Calculated properties

- a-HfSiO4, reaction Hf-O + CH3OH → Hf-OCH3 + H-O of one molecule with one Hf-O bond, one representative 2.11 Å bond, the attacked hafnium having 6 O neighbours and the leaving O having 1 Si and 2 Hf neighbours at 92° and 135° from the bond, in the reacted configuration: r²SCAN+rVV10 (remark: a learned potential made the glass; other bonds change too; the attacked bond doesn't fully break) distance from the attacked Hf to the leaving O 2.38 Å, distance from the attacked Hf to the molecule's O 2.22 Å, distance from the molecule's O to the transferred H 2.29 Å, distance from the leaving O to the transferred H 0.98 Å